Calculated properties

- Ir(MeCp) adsorbed on Ir(111): rev-vdW-DF2 nearest-neighbour distance from adsorbate Ir to surface Ir 2.53 Å, longest Ir-C bond length in the adsorbate 2.24 Å, longest C–C bond in the adsorbed species 1.49 Å